formula; symmetry; functional; energy of mixing ΔE_mix (reference states: IrAsTe and IrAsSe, both in space group P213) [meV/atom]
Ir4As4Te3Se; R3, #146; vdW-DF2; 14.36
Ir4As4TeSe3; R3, #146; vdW-DF2; 15.66